DFT results

formula & space group & case & experiment & theory & remark & result \\
\hline
vulcanite CuTe & - & sheet, N = 4 layers & - & r2SCAN & - & electronic density of states near the Fermi level (within about 0.2 eV) 0.365 states/eV per atom \\
BeAl2O4 & P2_1/m, monoclinic & - & BeAl2O4 (Pnma): formation enthalpy -2291.2 kJ/mol (298 K) & MACE-MPA-0 (machine-learned potential) & - & formation energy per atom -3.07 eV atom⁻¹ \\
BiSbSeTe2 & C2/m, monoclinic & sheet, N = 2 layers & - & PBE+D3(BJ) & - & theoretical energy band gap 0.44 eV \\
Cu2WS4 & P-42m & sheet, 4 layers & - & r2SCAN+D3(BJ) & - & CBM depth below vacuum 4.28 eV \\
Al2O3 & Pnnm, orthorhombic & (010)-oriented surface, 9.7 Å thick layer & bulk Al2O3 (α, R-3c): band gap 8.8 eV (300 K) & PBE+D3(BJ) & - & theoretical lowest direct bandgap 3.236 eV \\
CdSiCS & P3m1, trigonal & (11-20)-oriented surface, 10.0 Å thick layer & - & HSE06 & - & CBM depth below vacuum 3.56 eV \\
trigonal Te & P3_221, trigonal & neutral lattice vacancy (V_Te), 27 atoms per supercell & - & r2SCAN+D3(BJ) & - & average outward breathing displacement of the defect's nearest neighbours -0.344 Å; maximum host-atom displacement 0.375 Å \\
LaCu2Pt3 & Cmmm, orthorhombic & - & - & SCAN & doubtful: it includes the strain energy of another functional's geometry & formation energy per atom -0.74 eV atom⁻¹ \\